DFT results

- tetragonal Cs2TlCl5 (#107), ε_[110] = -0.75%, uniaxial: DFT-LDA hole mass (harmonic mean over directions) 1.577 m_e, energy relative to the unstrained cell 0.086 meV/atom, uniaxial stress, positive in tension -0.119 GPa
- hexagonal CsNbCl3 (#194): PBEsol+DMFT largest lasting moment of a d shell in the paramagnet 0.413 μB, largest instantaneous moment of a d shell 1.672 μB, mass enhancement of the quasiparticles 1.413
- β-niobium subcarbide (#162), [11-20], [1-100] shear strain component = +3.38%: DFT-LDA density of states within about 0.2 eV of the Fermi level 0.455 states/eV per atom
- hexagonal Cs6AgAuO2 (#187): DD-r²SCANH theoretical smallest direct gap 3.077 eV
- orthorhombic MoIrCo5Al (#38): rSCAN density of states within about 0.2 eV of the Fermi level 1.103 states/eV per atom
- hexagonal Mg6MnAs2 (#189), ε_[0001] = -1.5%, uniaxial: TPSS theoretical band gap 0.00 eV
- tetragonal Mg2SnSiN4 (#82), ε_[001] = -1%, uniaxial: MACE-MPA-0 (machine-learned potential) energy relative to the unstrained cell 0.403 meV/atom, uniaxial stress, positive in tension -0.995 GPa
- cubic Ca2AlBiO6 (#225): SOGGA theoretical smallest direct gap 0.707 eV